Simulation summary

Compound & Space group & Theory & Result \\
\hline
La$_3$Os & Pnma & r2SCAN meta-GGA & free-carrier plasma frequency 1.67 eV; RMS Fermi velocity 1.74 ×10⁵ m/s; product of electrical resistivity ρ and carrier mean free path λ 34.2 ×10⁻¹⁶ Ω m²; minimum plasma frequency 1.51 eV; maximum plasma frequency 1.83 eV; resistivity–mean free path product along the best axis 28.2 ×10⁻¹⁶ Ω m² \\
La$_3$TiO$_6$ & Cmc2$_1$ & r2SCAN+U & avg. Bader charge (La) 2.12 e; avg. Bader charge (Ti) 1.92 e; avg. Bader charge (O) -1.38 e \\
Fr$_3$Ce(PO$_4$)$_2$ & P-3m1 & HSE06 hybrid DFT & max. abs. magnetic moment per Ce atom (within atomic spheres) 0.94 μB \\
Ba$_2$Pd$_4$InGa$_3$ & P-4m2 & r2SCAN meta-GGA & interband ε$_2$ at 0.5 eV 75; interband ε$_2$ at 0.75 eV 49; interband ε$_2$ at 1 eV 32; interband ε$_2$ at 1.25 eV 24; interband ε$_2$ at 1.5 eV 24; interband ε$_2$ at 2 eV 10 \\
In$_8$Ga$_3$Sn$_4$ & P-4m2 & r2SCAN meta-GGA & Ga 4p orbital occupancy per atom 1.9; occupied Ga 4p band center relative to the Fermi level -4.04 eV; Sn 5s orbital occupancy per atom 1.5; occupied Sn 5s band center relative to the Fermi level -6.50 eV; Sn 5p orbital occupancy per atom 2.3; occupied Sn 5p band center relative to the Fermi level -3.18 eV \\
C$_{10}$H$_{10}$BrO$_5$P & P-1 & HSE06 hybrid DFT & calculated band gap E$_g$ 3.3 eV \\
Sc5MgGa3 & P63/mcm & r2SCAN meta-GGA & d$_{NN}$(Sc–Ga) 2.78 Å; nearest-neighbour spacing d(Mg–Mg) 3.01 Å; nearest-neighbour spacing d(Sc–Sc) 3.01 Å \\
HgMn(SeCN)$_4$ & I-4 & r2SCAN meta-GGA & separation of the two highest valence bands in the VBM spin channel 0.03 eV \\
CuMnFeTe$_3$ & P2$_1$/m & r2SCAN+rVV10 & N_3d(E$_F$) of Cu in states/(eV·Cu atom) 0.23; N_3d(E$_F$) of Mn in states/(eV·Mn atom) 0.22; N_3d(E$_F$) of Fe in states/(eV·Fe atom) 0.30; N_5s(E$_F$) of Te in states/(eV·Te atom) 0.005; N_5p(E$_F$) of Te in states/(eV·Te atom) 0.39 \\
ScAgAu2Zn2 & P-3m1 & r2SCAN meta-GGA & ħω_p (intraband, unscreened) 5.86 eV; lowest unscreened intraband plasma energy over electric-field directions 5.36 eV; first (lowest) plasmon energy 10.92 eV; localized surface plasmon resonance quality factor −ε$_1$/ε$_2$ at 633 nm 0.79; percentage of solar radiation absorbed by an opaque slab 31 %; T$_{vis}$ of a 10 nm film 33 % \\
Ba$_2$Au$_6$GeSi & C2/m & r2SCAN meta-GGA & average imaginary part of the interband relative permittivity (800–2500 nm) 34 \\
InGaAsP & R3m & r2SCAN+rVV10 & shear modulus 38.5 GPa; elastic modulus 97.6 GPa; negative ratio of transverse to axial strain 0.27; crystal density 5.03 g/cm³; inverse volume compressibility 70.2 GPa; elastic anisotropy index Aᵁ 0.53 \\
UOI3 & C2/m & r2SCAN+rVV10 & magnetic moment on the oxygen atom 0.00 μB \\
Zr2Ag & I4/mmm & r2SCAN meta-GGA & avg. Bader charge (Ag) -1.20 e \\
Na$_2$CrF$_8$ & C2/m & r2SCAN meta-GGA & E$_{form}$ -2.4 eV atom⁻¹ \\
Hf$_3$Zr$_3$CoAl$_2$ & P-62m & r2SCAN meta-GGA & d$_{NN}$(Hf–Co) 2.56 Å; d$_{NN}$(Zr–Al) 2.92 Å \\
C15H26Br2N2Zn & P1 & r2SCAN+rVV10 & bulk modulus 12 GPa \\
PtAu & Cmmm & r2SCAN meta-GGA & interband ε$_2$ at 0.5 eV 55; interband ε$_2$ at 0.75 eV 40; interband ε$_2$ at 1 eV 26; interband ε$_2$ at 1.25 eV 24; interband ε$_2$ at 1.5 eV 21; interband ε$_2$ at 2 eV 16 \\
C$_{12}$H$_{12}$CoN$_{10}$O$_2$ & Aea2 & r2SCAN+rVV10 & effective mass of electrons along the crystallographic b axis 5.0 m_0; a-axis electron effective mass 7.6 m_0; m$_e$*[001] 38 m_0 \\
CaIn$_2$F$_8$ & C2/m & r2SCAN shifted to the HSE06 gap & absorption threshold for vertical transitions at α = 1 μm⁻¹ 6.99 eV; calculated absorption edge offset above E$_g$ 0.09 eV; absorption threshold for vertical transitions at α = 10 μm⁻¹ 7.84 eV; direct absorption coefficient at 589 nm 0.00 per μm; ideal PCE at 0.5 μm absorber thickness (direct transitions only) 0.0 % \\
InGa$_2$Cl$_7$ & Pna2$_1$ & r2SCAN+rVV10 & m$_e$*[001] 2.3 m_0; effective mass of electrons along the crystallographic b axis 3.0 m_0; a-axis electron effective mass 3.5 m_0 \\
MnTaO$_4$ & P-1 & r2SCAN+U & stiffness coefficient c$_{11}$ 251 GPa; stiffness coefficient c$_{12}$ 142 GPa; stiffness coefficient c$_{13}$ 150 GPa; stiffness coefficient c$_{22}$ 356 GPa; stiffness coefficient c$_{23}$ 127 GPa; stiffness coefficient c$_{33}$ 267 GPa \\
KMgH$_2$F & P4/mmm & HSE06 hybrid DFT & calculated minimum direct band gap 4.88 eV; calculated band gap with SOC 4.26 eV \\
C$_{12}$H$_7$N$_2$O$_7$Pr & Cc & r2SCAN+rVV10 & stiffness coefficient c$_{46}$ 3.3 GPa \\